Simulation summary

With GAM, we obtain for Mg$_{3}$PtGa$_{3}$Ge$_{2}$ (space group P$\bar{6}$2m, no. 189) (remark: doubtful: it includes the strain energy of another functional's geometry) a formation energy of -0.10 eV/atom.

With RPA@r2SCAN, we obtain for Ir$_{3}$PtB$_{8}$ (space group Fmm2, no. 42) a formation energy of 0.03 eV/atom.

With SevenNet-0 (machine-learned potential), we obtain for monoclinic calcium hafnium bismuth oxide (Ca2HfBiO6) (space group C2/m, no. 12) a formation energy of -2.59 eV/atom.

Calculations on CuCd$_{2}$GaTe$_{2}$S$_{2}$ (space group C2, no. 5) with DFT-r2SCAN yield a formation energy of -0.56 eV/atom.

With DFT-r2SCAN, we obtain for Ti3CoZn2 (space group P4/mmm) a formation energy of -0.23 eV/atom.

With BEEF-vdW, we obtain for Ga$_{5}$As$_{2}$Sb$_{3}$ (space group Cm, no. 8) (remark: doubtful: it includes the strain energy of another functional's geometry) a formation energy of -0.21 eV/atom.

Calculations on YNiAl$_{2}$ (space group Cmcm, no. 63) with DFT (LDA) (remark: doubtful: it includes the strain energy of another functional's geometry) yield a formation energy of -0.67 eV/atom.

With DFT-PBEsol, we obtain for Ni$_{2}$AgAl$_{3}$ (space group P4/mmm, no. 123) a formation energy of -0.48 eV/atom.

With N12, we obtain for Ta3Mo2 (space group I4/mmm) (remark: doubtful: it includes the strain energy of another functional's geometry) a formation energy of -0.16 eV/atom.

Calculations on Pd$_{2}$Ni$_{5}$ (space group R$\bar{3}$m, no. 166) with MS-B86bl (remark: doubtful: it includes the strain energy of another functional's geometry) yield a formation energy of 0.06 eV/atom.

With rSCAN, we obtain for Al$_{3}$GaNPAs$_{2}$ (space group Cm, no. 8) (remark: doubtful: it includes the strain energy of another functional's geometry) a formation energy of -0.67 eV/atom.

Calculations on LaYSeS (space group R3m, no. 160) with DFT-r2SCAN yield a formation energy of -2.28 eV/atom.

With DFT-r2SCAN, we obtain for InSbSnS (space group R3m, no. 160) a formation energy of -0.27 eV/atom.

Calculations on Si$_{2}$SeS (space group P1, no. 1) with RPA@r2SCAN yield a formation energy of -0.46 eV/atom.

With r2SCAN-L, we obtain for a 2D sheet of BiTeSe$_{4}$ (space group P$\bar{1}$, no. 2) (1 layer) (remark: doubtful: it includes the strain energy of another functional's geometry) a formation energy of -0.03 eV/atom.

With DFT-HSE06, we obtain for Ca$_{4}$CoNiO$_{6}$ (space group C2/m, no. 12) (remark: doubtful: it includes the strain energy of another functional's geometry) a formation energy of -2.46 eV/atom.

Calculations on Cs$_{4}$BaSrCd$_{2}$As$_{4}$ (space group I$\bar{4}$2m, no. 121) with PBEsol+D3 yield a formation energy of -0.63 eV/atom.

With SevenNet-l3i5 (machine-learned potential), we obtain for RhTeS$_{2}$ (space group R$\bar{3}$m, no. 166) a formation energy of -0.34 eV/atom.

With SCAN+rVV10, we obtain for Cs3K3H4F2 (space group C2) a formation energy of -1.15 eV/atom.

Calculations on Ca$_{3}$PdGa$_{3}$Ge$_{2}$ (space group P$\bar{6}$2m, no. 189) with MACE-MPA-0 (machine-learned potential) yield a formation energy of -0.64 eV/atom.

Calculations on Nb$_{2}$BAs (space group P6$_{3}$/mmc, no. 194) with DFT-HSE06 (remark: doubtful: it includes the strain energy of another functional's geometry) yield a formation energy of -0.87 eV/atom.

With DFT (LDA), we obtain for ZrSnSSe$_{3}$ (space group Pm, no. 6) (remark: doubtful: it includes the strain energy of another functional's geometry) a formation energy of -0.86 eV/atom.

Calculations on Sc$_{2}$Hf$_{2}$N$_{3}$ (space group C2/m, no. 12) with DFT-PBEsol yield a formation energy of -1.78 eV/atom.

Calculations on epsilon-Fe$_{5}$Al$_{8}$ with MS-B86bl (remark: doubtful: it includes the strain energy of another functional's geometry) yield a formation energy of -0.25 eV/atom.

Calculations on Y$_{2}$ScGe$_{2}$ (space group P4/mbm, no. 127) with DFT-HSE06 (remark: doubtful: it includes the strain energy of another functional's geometry) yield a formation energy of -0.96 eV/atom.

Calculations on Mg$_{3}$Se$_{2}$S (space group Pm, no. 6) with DFT-r2SCAN yield a formation energy of -1.53 eV/atom.

With DFT-HSE06, we obtain for LaCu$_{6}$Si$_{2}$ (space group P4/mmm, no. 123) a formation energy of -0.31 eV/atom.

With DFT-r2SCAN, we obtain for Ta4AlGe (space group I422) a formation energy of -0.31 eV/atom.

Calculations on Ti$_{4}$GaC$_{2}$Se (space group P$\bar{6}$m2, no. 187) with rMS-RPBEl (remark: doubtful: it includes the strain energy of another functional's geometry) yield a formation energy of -0.93 eV/atom.

With SevenNet-l3i5 (machine-learned potential), we obtain for BaNiRuGe$_{2}$ (space group I$\bar{4}$m2, no. 119) (remark: doubtful: it relaxed to a cell whose proportions differ from the given one's by over 8%) a formation energy of -0.51 eV/atom.

Calculations on K3Na3Nb8P5O35 (space group R32) with DFT-PBEsol yield a formation energy of -2.58 eV/atom.

With DFT-HSE06, we obtain for HfZr3Pd2 (space group P4mm) (remark: doubtful: it includes the strain energy of another functional's geometry) a formation energy of -0.57 eV/atom.